{"compound": "W", "space_group": "Pm-3n", "system": "I migration by the interstitial mechanism, under 1 bar of I2, as if the solution stayed dilute and no compound formed", "method": "PBEsol + harmonic transition-state theory on rescaled r2SCAN geometries and vibrations", "remark": "not checked against measurements; the small cell strains the interstitial, raising its energy; the small cell strains the saddle, raising its energy", "log₁₀[Φ/(atoms m⁻¹ s⁻¹)] at 100 °C": -144.8, "log₁₀[Φ/(atoms m⁻¹ s⁻¹)] at 400 °C": -72.7, "log₁₀[Φ/(atoms m⁻¹ s⁻¹)] at 800 °C": -39.3}